| Compound | Symmetry | System | Method | Remark | Result |
|---|---|---|---|---|---|
| GaN (gallium nitride) | - | Fe incorporated on the Ga sublattice neighboring a N-site vacancy, charge +2, spin 2, about Cs symmetry, nucleus: N with 3 Ga at 1.92 to 1.96 Å and 1 Fe at 1.93 Å, 1.93 Å from the atom with the most spin | PBEsol on HSE06 geometries | - | isotropic ¹⁴N hfcc 3.08 MHz; ¹⁴N anisotropic hyperfine constant b (A∥ = a + 2b) 0.79 MHz; ¹⁴N quadrupole coupling constant e²qQ/h -0.75 MHz; net spin within the atom's Voronoi cell 0.170 electrons |
| gas-phase reaction CH2CHCHCH2 → CH2CCCH2 + H2 | - | - | rev-vdW-DF2//PBE0-D3(BJ) | the same calculation in ωB97M-V missed its lab check on main-group barriers | enthalpy barrier at 298 K for one step 427.8 kJ/mol |
| cubic Au₂ScAl | Fm3̄m | orientation-averaged, single crystal, diffuse surface scattering (p = 0) | r2SCAN + a Boltzmann size-effect model | not checked against measurements; its bulk resistivity comes from a calculation that missed its lab check; the phonons aren't converged; the lattice has imaginary phonons at 295 K in one or more functionals | ρ_film (5 nm, 295 K) 53.3 uOhm cm; ρ_film (10 nm, 295 K) 47.5 uOhm cm; ρ_film (20 nm, 295 K) 44.8 uOhm cm; ρ_film (50 nm, 295 K) 43.4 uOhm cm |
| amorphous Ga₂O₃ | - | Ga atom (neighbours O at 1.81, 1.87, 1.90, 1.97 and 2.21 Å; nearest metal Ga at 2.81 Å; 4.44 Å from the defect) at an O vacancy (charge +1; the missing O was bonded to 3 Ga; nearest metals Ga at 1.7 Å, Ga at 2.3 Å, Ga at 3.1 Å, Ga at 3.3 Å and Ga at 3.6 Å) | r²SCAN | a learned potential made the glass; this form is never the stable one in HSE06 | integrated s spin density within the atom's PAW sphere 0.003 electrons; p-orbital spin population in the atom's PAW sphere -0.001 electrons; spin-up minus spin-down d occupation in the atom's PAW sphere 0.002 electrons |
| gaseous SbCl2I⁻ | - | doublet, anion of: dichloroiodoantimony | ωB97X-D3(BJ) | - | ZPVE 0.058 eV |
| w-GaN:In with In at 8.33% of cation sites | - | (0001)-oriented film at -2% biaxial strain, single Ga₄₄In₄N₄₈ special quasirandom structure | r2SCAN+rVV10 | - | effective CN of Ga 4.0; mean bond length around Ga 1.929 Å; effective CN of In 4.0; mean bond length around In 2.094 Å; effective CN of N 3.9; mean bond length around N 1.937 Å |
| *CH₃N(CH₂)CH₃ → *CH₃N(CH₂)CH₂ + *H on the Al/Ir-terminated IrAl(110) facet | - | - | rev-vdW-DF2 | this method missed its lab check | forward barrier E_a,fwd, referenced to the adsorbed reactant 0.53 eV |
| the reaction Ti(N(CH3)2)3Cp(g) + 3 SiH3Cl(g) → TiSi2(s) + SiHCl3(g) + 3 CH3NCH2(g) + 5/2 C2H4(g) + 3 H2(g) | - | - | optB88-vdW//rev-vdW-DF2 | this method missed its lab check, putting depositions too far uphill | reaction energy (electronic) 4.06 eV; Gibbs reaction energy at 200 °C, all gases at 1 bar each 0.02 eV; Gibbs reaction energy at 300 °C, all gases at 1 bar each -0.75 eV; Gibbs reaction energy at 400 °C, all gases at 1 bar each -1.52 eV |
| ZnO (zinc oxide) | - | Os incorporated on the Zn sublattice, defect charge of +2 | r²SCAN | - | Bader atomic charge at a single Zn site (distance to defect centre: 5.3 Å) 1.23 e |
| Al substituting for Ti at the coincidence interface of C54 TiSi2(001) with Ru(0001) | - | 0.79 nm² of interface per impurity atom, 1:3 surface cell coincidence, in-plane misorientation 29.9°, Ru slab strained by 2% and 1.4%, a axis shortest and c axis longest | PBEsol | the same calculation in r2SCAN missed its lab check; an idealized interface, with no sites tried inside the Ru; the conductor would break within itself first | solute-induced change in the work of separation per solute atom in the Rice-Wang model, solute on the Ru side after fracture (negative = embrittling) -0.44 eV |
| the reaction CH2C(C)C* → CHC(C)C* + H* on Ru(10-15) | - | - | RPBE//rev-vdW-DF2 | not checked against measurements | reaction energy for separately adsorbed reactants and products 0.70 eV |
| borosilicate glass with four B to 15 Si (modelled as Si30B8O72) | - | reaction B-O + H2O → B-OH + H-O of one molecule with one B-O bond, at one 1.36 Å bond picked as typical, with the attacked B bonded to 3 O, and the leaving O to 1 B and 1 Si at an angle of 150° to the bond | rev-vdW-DF2 on r2SCAN+rVV10 geometries | not checked against measurements; the glass is a bond-switching model | ΔE(free molecule + empty glass → pre-reaction complex) -0.52 eV |